β-FeB (001) (Pnma, no. 62), 5.9 Å thick film; r2SCAN; magnetic moment 1.09 Bohr magnetons per atom
TiSiO4 (010) (Cmmm, no. 65), 9.5 Å thick film; PBEsol+U; ionization potential 7.33 eV
zinc-blende SiGe (F-43m); GFN1-xTB (tight binding); volume per atom 23.1 A^3/atom
magnesium sulfide MgS (P63mc, no. 186), (10-10)-oriented surface, 10.3 Å thick film; HSE06@PBE; electron affinity 3.19 eV
hafnium zirconium oxide HfZrO4 (P21, no. 4), (100)-oriented surface, 15.1 Å thick film; PBE; ionization potential 7.23 eV
HfTiSe2Te2 (P3m1, no. 156), Sb_Te (next to 3 Ti), substituted fraction x = 1/8; r2SCAN+rVV10 (remark: doubtful: it includes the strain energy of another functional's geometry); energy of substitution 1.31 eV
cesium rubidium platinum sulfide CsRbPt3S4 (Fmm2, no. 42); RPBE (remark: doubtful: it relaxed to a cell whose proportions differ from the given one's by over 8%); volume per atom 30.5 A^3/atom
bcc Fe (Im-3m, no. 229); PBEsol; magnetic moment 2.11 Bohr magnetons per atom; vs experiment: saturation moment per atom = 2.22 μB (from saturation magnetisation)
CoNiGeSi (P21); PBEsol; lattice constant a 4.505 Å; lattice constant b 4.526 Å; c-axis length 4.518 Å; volumetric mass density 7.873 g/cm^3; mean nearest-neighbour distance 2.335 Å; conventional unit-cell parameter β 90.80 degrees
KHg2 intermetallic, thin film exposing the (110) face, thickness ≈ 11 Å, In substituted for the outermost Hg; r2SCAN; vacuum work function 3.14 eV
GeSi5N8 (Pm, no. 6), Vac_Si[0] (site 2 of 5), 28-atom supercell, referenced to the pure elements; r2SCAN (remark: doubtful: it includes the strain energy of another functional's geometry); formation enthalpy 11.92 eV
In2SeS (R3m), sheet, 2 layers; PBE+rVV10L (remark: doubtful); ionization potential 5.71 eV